First-principles data

At the OFR2 level, Sn2PtS6 in C2/m, monoclinic shows a calculated min. direct gap of 1.405 eV.

At the hybrid DFT (HSE06) level, B20 RuSi (+1% strain along [110], no Poisson relaxation) shows an average nearest-neighbour interatomic distance of 2.366 Å, a smallest first-neighbour distance of silicon of 2.361 Å and a longest Si bond length in the first coordination shell of 2.943 Å.

At the DFT-LDA level, BaPt3B2 in P6/mmm, hexagonal (with the lattice vectors of BaRh3B2) shows a density of electronic states g(E) within roughly 0.2 eV on either side of the Fermi level of 0.534 states/eV per atom.

At the MS2 level, K2ZrTaO6 in Fm-3m shows a ΔE_f of -2.70 eV atom⁻¹.

According to WC, Zr2GeN in P63/mmc has a calculated energy gap of 0.00 eV.

At the hybrid DFT (HSE06) level, Cd2Zn4S3Se3 in P3m1, trigonal (-0.5% biaxial strain parallel to (10-10)) shows a c-axis length of 19.92 Å, a ρ of 4.889 g/cc, an average nearest-neighbour interatomic distance of 2.432 Å, a smallest first-neighbour distance of zinc of 2.343 Å, a longest Zn bond length in the first coordination shell of 2.468 Å and an ε_⊥ (normal to the (10-10) plane) of 0.454 %.

According to DFT-LDA, Cd5STe4 in I-4m2, tetragonal has a ΔE_f of -0.39 eV atom⁻¹.

According to DFT (PBEsol), LaPd2Si in R-3m, rhombohedral has an elastic stiffness c13 of 81.06 GPa, an elastic stiffness c33 of 135.8 GPa, an elastic stiffness c44 of 17.47 GPa, a Poisson's ratio ν_H in the Hill approximation of 0.380, a polycrystalline longitudinal sound velocity of 4.240 km/s and a polycrystalline shear wave velocity of 1.863 km/s.